Calculated properties

Co3NiSi8 (Pm-3m), under uniaxial strain of +2% in the [110] direction, other dimensions fixed; PET-OMat-S (machine-learned potential); strain energy per atom: 3.583 meV/atom; uniaxial stress (tension positive): 4.233 GPa